First-principles data

1. lithium barium gallium nitride LiBaGaN2 (C2/m): DFT (r2SCAN) quadrupole coupling size (Ba) 117 MHz, highest NQR line (Ba) 64.7 MHz, field gradient Vzz (Ga) 3.95 ×10²¹ V/m², field gradient's asymmetry (Ga) 0.67, quadrupole coupling size (Ga) 16.3 MHz, highest NQR line (Ga) 8.76 MHz
2. AgCNH2S2 (I-42d): DFT (r2SCAN) field gradient Vzz (Ag) -3.77 ×10²¹ V/m², field gradient's asymmetry (Ag) 0.18, field gradient Vzz (C) 3.16 ×10²¹ V/m², field gradient's asymmetry (C) 0.01, field gradient Vzz (N) -5.55 ×10²¹ V/m², field gradient's asymmetry (N) 0.43
3. Ni-Ir compound Ni3Ir7 (C2/m): DFT (r2SCAN) log moment slope with log volume 2.49, hydrostatic bulk modulus 311 GPa
4. BaPt4P6 (C2/c): DFT (r2SCAN) formation energy -0.91 eV/atom